Compound & Space group & Case & Method & Remark & Result \\
\hline
gaseous bis(dimethylamino)silane (SiH2(NMe2)2) & - & N atom (bonded to 2 C and Si; one of 2 alike), isolated molecule & HSE06 ΔSCF on r²SCAN+rVV10 geometries & - & core-level N 1s binding energy (from the vacuum level, calibrated to one measured line) 404.03 eV; core-level N 1s binding-energy shift (relative to N bonded to 3 H in gaseous NH3) -1.49 eV \\
HfZrO4 (hafnium zirconium oxide) & Pc & defect pair of Si incorporated on the Hf sublattice and C incorporated on the O sublattice, polar orthorhombic phase, Hf and Zr in alternate (001) planes, charge +4, at a 4-fold site of O, C1 symmetry, local vibrational mode: the 5th highest of 5 & r²SCAN & its lab check passed, but had no case like this; may lie within the host's longitudinal optical band & isotope shift of the harmonic wavenumber (¹³C in place of ¹²C at the defect's C) -3.8 cm-1; isotope shift of the harmonic wavenumber (³⁰Si in place of ²⁸Si at the defect's Si) -1.2 cm-1; isotope shift of the harmonic wavenumber (¹⁸O in place of ¹⁶O at an O 1.68 Å from the defect's Si) -15.9 cm-1 \\